MgZnO2 (space group P4/nmm), +3% strain along the [100] axis, no transverse cell relaxation / PET-OMAD-S (machine-learned potential) / E_strain: 7.648 meV/atom / applied uniaxial stress (σ > 0 for tension): 8.079 GPa
SrCaSb4 (space group P-1), -1% biaxial strain in the (001) plane / PET-OMat-S (machine-learned potential) / E_strain: 1.409 meV/atom / average in-plane stress (σ_xx + σ_yy)/2 (tensile > 0): -0.745 GPa
Hf2NbV5S12 (space group P1), +2.4% (001) biaxial strain / MACE-MPA-0 (machine-learned potential) / E_strain: 5.799 meV/atom / average in-plane stress (σ_xx + σ_yy)/2 (tensile > 0): 1.875 GPa
Rb2SrCd2S4 (space group C2/m), -2% biaxial strain in the (001) plane / DFT (PBEsol) / E_strain: 4.800 meV/atom / average in-plane stress (σ_xx + σ_yy)/2 (tensile > 0): -1.423 GPa
PbSiO3 (lead metasilicate) (space group Pm-3m), -4.5% (001) biaxial strain, out-of-plane dimension fixed / BLYP / E_strain: 62.73 meV/atom / average in-plane stress (σ_xx + σ_yy)/2 (tensile > 0): -22.94 GPa
Sn2SiGe5 (space group Cm), +3% (001) biaxial strain / r2SCAN meta-GGA / E_strain: 17.28 meV/atom / average in-plane stress (σ_xx + σ_yy)/2 (tensile > 0): 3.479 GPa
Cd3HgS2Se2 (space group R3m), shear strain of +1.12% between the [0001] and [11-20] directions / r2SCAN meta-GGA / E_strain: 0.142 meV/atom / shear stress τ: 0.149 GPa
SiSn (space group P-6m2), -1% (0001) biaxial strain / TM / E_strain: 3.171 meV/atom / average in-plane stress (σ_xx + σ_yy)/2 (tensile > 0): -1.631 GPa
SrCO3 (strontium carbonate) (space group R3m), +2% strain along the [1-100] axis, no transverse cell relaxation / BEEF-vdW / E_strain: 1.670 meV/atom / applied uniaxial stress (σ > 0 for tension): 2.291 GPa
chalcopyrite CuAlSe2 (space group I-42d), +2.25% uniaxial strain along [110] / DFT-LDA / E_strain: 2.741 meV/atom / applied uniaxial stress (σ > 0 for tension): 1.877 GPa
CuPt-ordered InGaP2, +2% (10-10) biaxial strain / DFT (PBEsol) / E_strain: 7.648 meV/atom / average in-plane stress (σ_xx + σ_yy)/2 (tensile > 0): 2.799 GPa
Ba2SSe (space group R-3m), -2.4% strain along the [0001] axis, no transverse cell relaxation / PET-OMAD-S+D3(BJ) (machine-learned potential) / E_strain: 3.783 meV/atom / applied uniaxial stress (σ > 0 for tension): -1.573 GPa
K3ScCl6 (space group R-3), +2.4% strain along the [0001] axis, no transverse cell relaxation / DFT (PBEsol) / E_strain: 1.160 meV/atom / applied uniaxial stress (σ > 0 for tension): 0.514 GPa
Hf2Ge (space group I4/mcm), [100] axis strained uniaxially by +1.5% / rev-vdW-DF2 / E_strain: 2.832 meV/atom / applied uniaxial stress (σ > 0 for tension): 3.147 GPa
L10 AuCu (space group P4/mmm), +2% strain along the [100] axis, no transverse cell relaxation / HSE06 hybrid DFT (remark: doubtful) / E_strain: 4.210 meV/atom
InN (indium nitride) (space group F-43m), [110] axis strained uniaxially by +1% / WC / E_strain: 0.646 meV/atom / applied uniaxial stress (σ > 0 for tension): 1.296 GPa